Computed values

## BiLuO4 in I41/a
r2SCAN+rVV10 results
theoretical band gap E_g: 1.4 eV

## Zr3HfO8 in I-42m
WC results
theoretical band gap E_g: 4.0 eV

## TiNiSb in F-43m, (110) surface, 8.3 Å film
v2-sregTM results
theoretical band gap E_g: 0.0 eV

## Au3In in Pmmn
r²SCAN results
theoretical band gap E_g: 0.0 eV

## Ir5Cr, (10-10) surface slab, ~12 Å thick ({11-20} of the parent hexagonal lattice), outermost Ir replaced by Rh
HSE06 results
theoretical band gap E_g: 0.0 eV

## CuAu7Ag2 in Pm
HSE06 results
theoretical band gap E_g: 0.0 eV

## NbYAsO (100) in P4/nmm, thickness t = 3.9 Å
HSE06 results
theoretical band gap E_g: 0.0 eV

## CoRh2W (010) in Ama2, thickness t = 9.2 Å
PBEsol+DMFT results
theoretical band gap E_g: 0.0 eV

## BaTlSb in P63mc, (10-10) surface, 12.6 Å film
GGA-PBEsol results
theoretical band gap E_g: 0.3 eV

## BiPd7As2 in Fmmm
HSE06 results
theoretical band gap E_g: 0.0 eV

## ZnCoIrZr (110) in F-43m, thickness t = 6.5 Å
HSE06 results
theoretical band gap E_g: 0.0 eV

## Sn6InCu3Au2 (10-10) in P-3m1, thickness t = 11.2 Å
HSE12 results
theoretical band gap E_g: 0.0 eV